{"formula": "monoclinic gallium sesquioxide", "case": "Li(i)–Zn(Ga) complex, charge +2, spin 1, on the Ga site with 4 O at a mean 1.84 Å, about Cs symmetry, nucleus: Ga with 6 O at 1.92 to 2.06 Å, 2.02 Å from the atom with the most spin, mean of 2 alike", "xc": "r²SCAN on HSE06 geometries", "quadrupole coupling eQVzz/h of ⁶⁹Ga [MHz]": 11.8, "net spin on the atom (in its Voronoi cell) [electrons]": -0.006}
{"formula": "wurtzite gallium mononitride", "sg": "P6_3mc, hexagonal", "case": "P(N)–As(N) complex, charge +1, spin 1/2, about C1 symmetry, nucleus: Ga with 2 N at 1.87 Å, 1 P at 2.23 Å and 1 As at 2.30 Å, 2.3 Å from the atom with the most spin", "xc": "DD-PBE0 on HSE06 geometries", "remark": "the sign means little, as η is near 1", "quadrupole coupling eQVzz/h of ⁶⁹Ga [MHz]": 37.9}